First-principles data

CsAsSeS5 [Pmn21] by r2SCAN+rVV10, from the elastic constants => polycrystalline P-wave velocity V$_{P}$ 2.34 km s⁻¹, shear-wave speed in the polycrystal 1.08 km s⁻¹, θ$_{D}$ from the elastic constants C$_{ij}$ 117 K
Sn$_{3}$VMo$_{3}$SbO$_{16}$ [P2$_{1}$/m] by r2SCAN, from the elastic constants => polycrystalline P-wave velocity V$_{P}$ 3.06 km s⁻¹, shear-wave speed in the polycrystal 1.90 km s⁻¹, θ$_{D}$ from the elastic constants C$_{ij}$ 237 K